Q: What does DD-PBE0 on HSE06 geometries give for a zinc-on-gallium antisite defect (ZnGa) in monoclinic indium gallium zinc oxide (InGaZnO4) [P2/m, No. 10] (Ga and Zn ordered in rows, charge +1, spin 1, about Cs symmetry, nucleus: Zn with 5 O at 1.93 to 2.18 Å, part of the defect, 2.07 Å from the atom with the most spin) (remark: the isotropic part lacks core polarization)?
A: The ⁶⁷Zn isotropic hyperfine interaction A_iso is -13.0 MHz and the axial component (A∥ − A_iso)/2 of the ⁶⁷Zn hyperfine tensor is 0.47 MHz.